## FePtNi₆ (space group No. 25)
PBE results
density of states within about 0.2 eV of the Fermi level: 1.241 states/eV per atom
spin polarisation near the Fermi level: -70.94 %
largest spin moment on one atom: 2.901 μB